Computed values

Calculations on Nb2VSi2 (P4/mbm) with r²SCAN yield an electrons per atom (filled shells, Nb 4d) of 4.5, a band centre from the Fermi level (filled shells, Nb 4d) of -2.83 eV, an electrons per atom (filled shells, V 3d) of 3.9, a band centre from the Fermi level (filled shells, V 3d) of -1.81 eV, an electrons per atom (filled shells, Si 3p) of 2.8 and a band centre from the Fermi level (filled shells, Si 3p) of -4.09 eV.

With r2SCAN+rVV10, we obtain for C$_{30}$H$_{22}$Co$_{2}$N$_{4}$O$_{10}$ (P$\bar{1}$, no. 2) a field gradient Vzz (Co) of -16.1 ×10²¹ V/m², a field gradient's asymmetry (Co) of 0.23, a quadrupole coupling size (Co) of 163 MHz and a highest NQR line (Co) of 34.8 MHz.

With r2SCAN+rVV10, we obtain for La$_{4}$SnAsS$_{2}$ (P2/m, no. 10) a mean Bader charge (La) of 1.60 e, a mean Bader charge (Sn) of -1.70 e, a mean Bader charge (As) of -1.74 e and a mean Bader charge (S) of -1.47 e.

With r²SCAN, we obtain for YCoAl11 (C2/m) an absorption of a small sphere in water (400 to 700 nm) of 8.3 μm²/μm³ and an absorption of a small sphere in water (700 to 1350 nm) of 2.3 μm²/μm³.

With r²SCAN, we obtain for YBiIrO$_{6}$ (P$\bar{3}$1c, no. 163) a volume of 13.9 Å³ per atom.

With r²SCAN, we obtain for ZrTi2Mn9 (C2/m) a resistivity times mean free path along worst axis of 60.2 ×10⁻¹⁶ Ω m².

Calculations on beta-MoSi2 (P6222) with GW (G0W0@HSE06) yield a computed least direct gap of 0.90 eV, a quasiparticle weight at valence top of 0.78, a quasiparticle weight at conduction bottom of 0.79, a computed band gap with spin-orbit coupling of 0.36 eV and a computed least direct gap with spin-orbit coupling of 0.90 eV.

With r2SCAN+U, we obtain for Li$_{2}$FeV(PO$_{4}$)$_{2}$ (P2$_{1}$/m, no. 11) a mean Bader charge (Li) of 0.91 e, a mean Bader charge (Fe) of 1.53 e, a mean Bader charge (V) of 1.58 e, a mean Bader charge (P) of 3.86 e and a mean Bader charge (O) of -1.58 e.